Calculated properties

hexagonal close-packed lead, relaxed using the r2SCAN functional by HSE06 + Boltzmann transport with a constant mean free path (remark: the same calculation in r2SCAN missed its lab check; a component's sign depends on the scattering that is assumed) → ordinary low-field Hall coefficient R_H for B ∥ a at 295 K (negative for electrons) -0.063 ×10⁻¹⁰ m³/C, low-field ordinary Hall coefficient R_H at 295 K for B ∥ c 0.857 ×10⁻¹⁰ m³/C, ordinary Hall coefficient R_0 in the weak-field limit at 295 K, averaged over directions (negative for electron-like carriers) 0.244 ×10⁻¹⁰ m³/C
model SiOCH: methylated a-SiO2, 2.8 Si-CH3 nm⁻², 1.4 OH nm⁻², TiBr4 adsorbed, 1.45 nm² supercell by rev-vdW-DF2//r2SCAN+rVV10 (remark: not checked against measurements; one patch of a glass that a learned potential made; the slab may have a lower form) → molecular adsorption energy (negative if bound) -0.42 eV
sapphire (alumina), Hf at the Al position, charge state q = 0, spin S = 1/2 by r²SCAN → Hf displacement from the ideal lattice site 0.17 Å
fluorinated silicate glass (SiOF) containing 7 at.% F (Si36F8O68 cell), reaction Si-F + H2 → Si-H + HF of one molecule with one Si-F bond, one bond (1.58 Å) selected as representative, nearest neighbors of the attacked Si: F 1.58 Å, O 1.61 Å, O 1.61 Å, O 1.61 Å, leaving F bonded to 1 Si by r2SCAN+rVV10 (remark: this method missed its lab check on reaction energies; the glass is a bond-switching model) → E_products − E_reactants (free molecule and empty glass as reactants, byproduct removed to the gas phase) 1.46 eV
CH3N(CH3)CH2C(CH2)O* dissociation to CH3N(CH2)CH2C(CH2)O* + H* at the (111) surface of copper by harmonic transition-state theory on rev-vdW-DF2 (remark: this method missed its lab check on barriers) → decadic logarithm of the forward rate coefficient in s⁻¹ at 200 °C 2.4, decadic logarithm of the forward rate coefficient in s⁻¹ at 300 °C 4.4, decadic logarithm of the forward rate coefficient in s⁻¹ at 400 °C 5.9, base-10 logarithm of the per-site reverse rate constant in s⁻¹ at 300 °C and unit coverages 10.1
ZB Ga0.75Sc0.25N containing 12.5% boron (cation basis), fully relaxed, single Ga30Sc12B6N48 SQS by r2SCAN+rVV10 → volume per cation 22.77 Å^3
zinc-blende ZnS in F-43m, Cl on S's site, in its lowest form at each charge by r²SCAN (remark: not checked against measurements) → isotropic elastic dipole in charge state +1 with the Fermi level at the VBM (positive for lattice expansion) 4.2 eV
wurtzite zinc oxide in No. 186, O vacancy, charge +1, spin 1/2, about C3v symmetry, nucleus: O with 4 Zn at 1.94 to 1.99 Å, 1.94 Å from the atom with the most spin, mean of 3 alike by HSE (remark: this charge is never the stable one) → isotropic ¹⁷O hyperfine constant A_iso -17.7 MHz, oxygen-17 anisotropic hyperfine constant b, defined by A∥ = a + 2b -3.93 MHz, ¹⁷O NQCC -0.76 MHz, asymmetry parameter of the electric-field-gradient (EFG) tensor 0.41, atomic spin population (Voronoi partitioning) 0.025 electrons, atomic s spin population ρ_s (PAW sphere) 0.002 electrons
disordered RuO2 layer on Ru(0001), with 3.8 OH per nm² (a model of ruthenium's native oxide), MoCl5 adsorbed on a full inhibitor layer of acetic acid (bound by AcOH + OH* → C2H3O2* + H2O; 3.8 per nm²), 1.57 nm² cell, gas at 10 Pa by transition-state theory on optB88-vdW//r2SCAN+rVV10 (remark: not checked against measurements; its electronic state is in doubt; one patch of a glass that a learned potential made; with estimated vibrations) → lg θ_eq for molecular adsorption at 400 °C, with no reactions considered -5.1
amine-functionalized monoclinic HfO2(001) bearing 3.8 bridging NH2 and 3.8 bridging OH groups per square nanometer, C atom (bonded to 2 O and C, and to N of the surface) of intact adsorbed acetic acid, surface concentration Γ = 0.95 nm⁻² by r2SCAN ΔSCF on r2SCAN+rVV10 geometries (remark: not checked against measurements; the surface is metastable, as it has a lower form; at best metastable, as a reacted form is lower; a bond of the surface opens) → ΔBE(C 1s) vs. C bonded to 2 O and C in AcOH(g) -1.66 eV, ΔBE_initial-state(C 1s) vs. C bonded to 2 O and C in AcOH(g) 0.34 eV, relaxation contribution to the C 1s chemical shift, referenced to carbon bonded to 2 O and one C in the free AcOH molecule -2.00 eV
amorphous oxide with a metal composition of In:Ga:Zn = 5:1:3, O atom (bonded to 2 In and 2 Zn; 3.48 Å from the defect) at an O vacancy holding one H (charge +1; as H on metal; the missing O was bonded to 3 In and 1 Zn; nearest metals In at 2.0 Å, In at 2.2 Å, Zn at 2.2 Å, In at 2.7 Å and In at 3.5 Å) by r²SCAN (remark: not checked against measurements; a learned potential made the glass; without the cell's charged background, about 0.2 eV higher per unit of positive charge; with the core hole its sign may differ) → initial-state ΔBE(O 1s) vs. the O mean in the defect-free film 0.48 eV, defect-induced initial-state shift in the O 1s binding energy of the same atom 0.23 eV
bare W(110), benzotriazole adsorbed, 1.13 nm² cell by r2SCAN+rVV10 → Δμ_z of the cell on adsorption, with z along the outward normal and positive meaning positive end outward 0.66 e Å, work function change ΔΦ on adsorption -1.06 eV, ΔZPE for adsorption -0.12 eV, molar entropy of adsorption (harmonic) at 250 °C and 1 bar -224 J/(mol K)